{"formula": "Mo4S3Se2Te3", "sg": "Cm", "case": "neutral Mo vacancy (next to 1 S, 2 Se and 3 Te), 24-atom cell", "xc": "rev-vdW-DF2", "average outward movement of the atoms coordinating the defect site [Å]": -0.032, "largest displacement magnitude among host-lattice atoms [Å]": 0.551}
{"formula": "lead mercury selenide (PbHgSe2)", "sg": "R3m", "case": "2D slab, 1-layer slab", "xc": "PBEsol+D3", "remark": "doubtful: it includes the strain energy of another functional's geometry", "E_f [eV atom⁻¹]": -0.05}
{"formula": "hafnium monosilicide (HfSi)", "case": "film, in (100) orientation,, approximately 10 Å thick, with Pt on the outermost Hf sites", "xc": "DFT (PBE)", "electron work function [eV]": 4.82}
{"formula": "HfZrSi2", "sg": "Pmc21", "xc": "DFT (PBE)", "remark": "doubtful: it includes the strain energy of another functional's geometry", "E_f [eV atom⁻¹]": -0.90}